Calculated properties

When CdHfO₃ [R3̄] (at 6 GPa) is calculated with HSE06@PBE, the computed band-gap energy is 4.73 eV.